Q: What does DFT (r2SCAN) give for the gallium aluminum nitride GaAl2N3 (P6_1)?
A: The average volume per atom is 10.7 A^3/atom.

Task: estimate the a learned potential, harmonic, on a structure that the potential relaxed and DFT didn't result for the potassium barium magnesium hydride K2Ba3Mg2H12 (R-3m).
Answer: frequency of the softest zone-centre optic mode with a machine-learning interatomic potential (negative when imaginary) 30 1/cm, highest Γ-point phonon frequency without LO-TO splitting (machine-learning potential) 1340 1/cm, MLIP-predicted frequency of the softest cell-doubling mode (negative for an unstable mode) 27 1/cm, largest imaginary phonon frequency from a machine-learning potential (given as negative, 0 if none) 0 1/cm, MLIP maximum phonon frequency 1340 1/cm and first moment of the normalised phonon DOS from a machine-learned potential 559 1/cm

Task: estimate the r2SCAN+rVV10 result for Mg3ZnBe4Te8 (P1).
Answer: theoretical density 4.62 g cm⁻³, decomposition energy (negative if stable) 36 meV per atom and cohesive energy of the solid 3.32 eV atom⁻¹

Q: What does DFT (r2SCAN) give for Hf5RhGa2 (I4/mcm)?
A: The theoretical density is 12.14 g cm⁻³, the decomposition energy (negative if stable) is 80 meV per atom, the cohesive energy of the solid is 5.87 eV atom⁻¹ and the DOS at E_F is 0.72 per eV per atom.

Q: What does HSE06+D3 give for Ru5Os3PdPt (R3m)?
A: The formation enthalpy is 0.01 eV atom⁻¹.

Task: estimate the hybrid DFT (HSE06) result for the barium nickel oxide BaNiO2 (Pnma).
Answer: calculated minimum vertical gap between the valence and conduction bands 3.17 eV and calculated band gap with SOC 3.11 eV

Q: What does DFT (r2SCAN) give for Au3Ge2P4 (C2/c)?
A: The shear modulus is 41 GPa and the Young modulus is 107 GPa.

Task: estimate the r2SCAN+DMFT at 600 K, paramagnetic result for Hf15TiO9N15 (R3) (double counting: following, kelvin: 600).
Answer: charge gap of the paramagnetic DMFT solution 1.4 eV, largest long-lived local moment of the paramagnet along a single axis from dynamical mean-field theory 0.96 Bohr magnetons and largest single-axis instantaneous local moment from dynamical mean-field theory 1.30 Bohr magnetons

Task: estimate the DFT (r2SCAN) result for the (110) face of rhenium aluminum silicide ReAlSi (P4/nmm).
Answer: specific surface energy 2.39 J m-2

Q: What does DFT (r2SCAN) give for GdHf16V(CN2)9N18 (P3m1) (remark: the magnetic order is undecided)?
A: The net magnetization is 0.11 μB per atom.

Q: What does band alignment in G0W0 (on r2SCAN's bands) give for the (100) face of CsBI4 (F-43m) (remark: the crystal distorts in a learned potential)?
A: The E_vac − E_VBM (G0W0, lowest-energy surface) is 8.03 eV and the electron affinity χ of the lowest-energy surface from G_0W_0 is 3.46 eV.

Task: estimate the hybrid DFT (HSE06) result for monoclinic LaTaO4 (P2_1/c).
Answer: calculated minimum vertical gap between the valence and conduction bands 5.17 eV and calculated band gap with SOC 5.01 eV

Task: estimate the r2SCAN+rVV10 result for Cu3Ga4Se8 (I-4m2).
Answer: net magnetization 0.00 μB per atom

Task: estimate the DFT (r2SCAN) result for the (20-1) surface of LiWIn26P26 (Cm) (remark: may be polar).
Answer: specific surface energy 0.78 J m-2

Task: estimate the hybrid DFT (HSE06) result for neutral v_O in yttrium bismuth oxide Y3BiO7 (Cmcm).
Answer: vacancy-induced change in total magnetic moment 0.00 Bohr magnetons

Task: estimate the DFT (r2SCAN) result for KMo6S12 (P-1).
Answer: bulk elastic modulus 29 GPa